DFT results

When Ag<sub>Zn</sub> in orthorhombic ZnSiN<sub>2</sub> (1 of 8 replaced) is calculated with OFR2, the net spin magnetisation per cell is 0.999 Bohr magnetons and the largest local magnetic moment (spin contribution) is 0.253 Bohr magnetons.

When Fe<sub>Se</sub> (site 1 of 2) in ε-InSe (x_Fe = 6.25%) is calculated with rVV10, the net spin magnetisation per cell is 2 Bohr magnetons and the largest local magnetic moment (spin contribution) is 2.553 Bohr magnetons.

When Bi<sub>Te</sub> (site 1 of 3) in monoclinic Cd<sub>7</sub>S<sub>3</sub>SeTe<sub>3</sub> in #8 (1 of 9 replaced) is calculated with HSE06 (remark: doubtful), the net spin magnetisation per cell is 0.000 Bohr magnetons and the largest local magnetic moment (spin contribution) is 0.000 Bohr magnetons.

We ran r2SCAN on As substituting for O (4-fold site) in orthorhombic LaYO3 in Pnma (1 in 24) and found that its net spin magnetisation per cell is 1 Bohr magnetons and its largest local magnetic moment (spin contribution) is 0.476 Bohr magnetons.